DFT results

Within HSE, Ti2Pm2O7 (Fd-3m, #227) (remark: 4f levels left out) is found to have a computed direct band gap of 4.48 eV and a computed band gap with SOC of 4.47 eV.
Mg4Te3Se (R32, #155) was studied in r2SCAN+rVV10, with faces that a learned potential relaxed and DFT didn't, where its 5 nm particle formation energy from slabs optimized with a machine learning potential rather than DFT equals -0.897 eV atom⁻¹.
Within r²SCAN, Cd4BeS5 (I-4) is found to have a hydrogenic donor binding energy of 35.2 meV, an effective Bohr radius of a hydrogenic donor of 22.4 Å and an ε_static (point-charge screening) of 9.1.
Within HSEsol, In32Sb2Te15S31 (P1, #1) is found to have a magnetization M of 0.00 μ_B/atom.
Within HSE, Sn2Zn3Rb2S8 (C222, #21) is found to have a computed direct band gap of 2.42 eV and a computed band gap with SOC of 2.40 eV.
Within r2SCAN+rVV10, Mg4P2IBr (I-42m, #121) is found to have an E_f of -0.88 eV atom⁻¹.
TiTaN2 (P4/mmm) was studied in r²SCAN, where its magnetization M equals 0.00 μ_B/atom.
BiY2N (Cmcm, #63) was studied in r²SCAN, where its calculated density equals 6.86 g/cm^3, its atomisation energy per atom equals 5.22 eV atom⁻¹ and its N(E_F) equals 0.108 per eV per atom.
The (311) surface of Y2OsRh (Fm-3m) was studied in r²SCAN, where its surface energy per unit area equals 1.85 J/m^2.
NiTeO3 (Pnma, #62) (start: r²SCAN) was studied in G0W0@r2SCAN, where its fundamental gap from single-shot GW on top of r²SCAN equals 3.86 eV, its minimum spin-conserving direct band gap (r2SCAN+G0W0) equals 3.87 eV, its spin splitting of the conduction band edge (r2SCAN+G0W0) equals 0.00 eV and its valence band edge spin splitting (G0W0 on r2SCAN) equals 0.00 eV.
TaZnAsO6 (P312, #149) was studied in r²SCAN, where its shear modulus of elasticity equals 55 GPa and its Young's modulus E equals 147 GPa.
Within r²SCAN, the (102) surface plane of Pd3Fe (P4/mmm, #123) is found to have a surface energy per unit area of 1.60 J/m^2.